Calculated properties

monoclinic hafnium oxide, Fe interstitial; r2SCAN meta-GGA; nearest-neighbour Fe–O distance, charge state +4 1.80 Å; nearest-neighbour Fe–O distance, charge state +3 1.82 Å; nearest-neighbour Fe–O distance, charge state 0 1.97 Å; nearest-neighbour Fe–O distance, charge state -1 1.93 Å; nearest-neighbour Fe–O distance, charge state -2 1.92 Å
rhombohedral BaTiO3 (space group R3m), Fe on Ba's site; DD-RSH-CAM; nearest-neighbour Fe–O distance, charge state +2 1.82 Å; Δr(Fe) from the lattice site, q = +2 1.35 Å; nearest-neighbour Fe–O distance, charge state +1 1.93 Å; Δr(Fe) from the lattice site, q = +1 1.20 Å; nearest-neighbour Fe–O distance, charge state 0 2.06 Å; Δr(Fe) from the lattice site, q = 0 1.12 Å
tetragonal zirconia (ZrO2) (space group P4_2/nmc), Fe interstitial; r2SCAN meta-GGA (remark: this charge state isn't settled); nearest-neighbour Fe–O distance, charge state +2 1.95 Å
orthorhombic HZO (HfZrO4) (space group Cmmm), Fe on the Zr site; HSE06 hybrid DFT (remark: this charge state isn't settled); nearest-neighbour Fe–O distance, charge state +2 1.83 Å; Δr(Fe) from the lattice site, q = +2 0.14 Å; nearest-neighbour Fe–O distance, charge state +1 1.88 Å; Δr(Fe) from the lattice site, q = +1 0.00 Å; nearest-neighbour Fe–O distance, charge state 0 1.90 Å; Δr(Fe) from the lattice site, q = 0 0.01 Å
Cu2O (space group Pn-3m), interstitial Fe; r2SCAN meta-GGA; nearest-neighbour Fe–O distance, charge state +2 1.85 Å; nearest-neighbour Fe–O distance, charge state +1 1.86 Å
rock-salt magnesium oxide, Fe on the Mg site; r2SCAN meta-GGA; nearest-neighbour Fe–O distance, charge state +3 1.90 Å; Δr(Fe) from the lattice site, q = +3 0.00 Å; nearest-neighbour Fe–O distance, charge state 0 2.11 Å; Δr(Fe) from the lattice site, q = 0 0.00 Å; nearest-neighbour Fe–O distance, charge state -1 2.20 Å; Δr(Fe) from the lattice site, q = -1 0.00 Å
corundum-type gallium oxide, Fe on the Ga site; DD-RSH-CAM; nearest-neighbour Fe–O distance, charge state +3 1.92 Å; Δr(Fe) from the lattice site, q = +3 0.22 Å; nearest-neighbour Fe–O distance, charge state +2 1.92 Å; Δr(Fe) from the lattice site, q = +2 0.22 Å; nearest-neighbour Fe–O distance, charge state +1 1.93 Å; Δr(Fe) from the lattice site, q = +1 0.14 Å
romarchite (tin monoxide), Fe on the Sn site; HSE06 hybrid DFT; nearest-neighbour Fe–O distance, charge state 0 2.00 Å; Δr(Fe) from the lattice site, q = 0 0.60 Å
cubic strontium titanate, Fe interstitial; r2SCAN meta-GGA (remark: this charge state isn't settled); nearest-neighbour Fe–O distance, charge state +2 1.88 Å; nearest-neighbour Fe–O distance, charge state +1 1.89 Å
monoclinic tungsten trioxide (WO3) (space group P2_1/c), Fe on the W site; HSE06 hybrid DFT (remark: this charge state isn't settled); nearest-neighbour Fe–O distance, charge state -5 1.84 Å; Δr(Fe) from the lattice site, q = -5 0.11 Å
MgAl2O4 spinel (space group Fd-3m), Fe on Mg's site; DD-RSH-CAM; nearest-neighbour Fe–O distance, charge state 0 1.98 Å; Δr(Fe) from the lattice site, q = 0 0.00 Å
tetragonal lead titanate, Fe on the Ti site; DD-RSH-CAM (remark: this charge state isn't settled); nearest-neighbour Fe–O distance, charge state +4 1.89 Å; Δr(Fe) from the lattice site, q = +4 0.25 Å; nearest-neighbour Fe–O distance, charge state -1 1.84 Å; Δr(Fe) from the lattice site, q = -1 0.09 Å; nearest-neighbour Fe–O distance, charge state -4 1.93 Å; Δr(Fe) from the lattice site, q = -4 0.23 Å